Simulation summary

Crystal	Symmetry	Case	Functional	Remark	Result
1T-SiTe2	-	-	HSE	-	average DOS within approximately ±0.2 eV of the Fermi level 0.314 states/eV per atom; avg. Fermi velocity v_F 5.581 10⁵ m/s
PtHfS2Se2	C2/m, #12	-	RPA@r2SCAN	-	ΔH_f -0.9 eV/atom
WTiSSe3	P3m1, #156	-	TM	doubtful: it includes the strain energy of another functional's geometry	ΔH_f -0.9 eV/atom
AlAgScLi	F-43m, #216	-	r²SCAN	-	ΔH_f -0.4 eV/atom
In2Cs3I5	C2/m, #12	-	GGA-PBEsol	-	a-axis length 17.14 Å; length of lattice vector b 5.177 Å; unit cell dimension c 12.50 Å; density ρ 4.334 g/cm3; average nearest-neighbor distance 3.528 Å; lattice parameter β (conventional cell) 119.3 deg
Al6P3AsSb2	P3m1, #156	-	GGA-PBEsol	-	average volume per atom 24 Å³ per atom
Sr2AuN	R-3m	-	GGA-PBEsol	-	bulk modulus B 49 GPa
AlBNP	P3m1, #156	-2% uniaxial strain along [1-100]	mTASK	-	theoretical electronic band gap 1.8 eV
Mn2GeSe4	I-42m, #121	-	SevenNet-l3i5 (machine-learned potential)	doubtful: it relaxed to a cell whose proportions differ from the given one's by over 8%; without LO-TO splitting	top zone-centre optical mode 258 cm-1
SrAg3Al2	P6/mmm	-	r2SCAN+SOC	doubtful	average DOS within approximately ±0.4 eV of the Fermi level 0.411 states/eV per atom
ordered AlP0.25As0.25Sb0.5	I-42m, #121	-	MACE-MPA-0 (machine-learned potential)	-	C44 41.75 GPa; highest Gamma-point phonon wavenumber of the calculated cell 355.4 cm-1; Poisson's ratio (Hill) 0.295; H_V (empirical estimate) 4.667 GPa; polycrystalline longitudinal sound velocity 5.340 km s⁻¹; isotropic aggregate V_S 2.881 km s⁻¹
CuCsSe	Cmcm, #63	+2.4% uniaxial strain along [100]	optPBE-vdW	without LO-TO splitting	top zone-centre optical mode 313 cm-1